DFT results

According to r2SCAN, In3Pd4Sn3 (space group P2/c, #13) has a mean bond length between the Pd site and its 11 nearest neighbours of 2.931 Å.